r2SCAN with HSE06 band edges predicts that an As interstitial in C-type Dy2O3 (dopant-favourable growth limit, μ_As − μ_As(elemental) = 0 eV) (remark: a lower state may be missing; the guest's 4f shell is frozen; not checked against measurements) has a defect formation energy ΔHD,q (q = +2, EF = EV) of -0.77 eV, a defect formation energy ΔHD,q (q = +1, EF = EV) of 1.54 eV, a defect formation energy ΔHD,q (q = 0, EF = EV) of 5.50 eV, a defect formation energy ΔHD,q (q = -1, EF = EV) of 8.52 eV, a defect formation energy ΔHD,q (q = -2, EF = EV) of 12.59 eV and a defect formation energy ΔHD,q (q = -3, EF = EV) of 16.50 eV.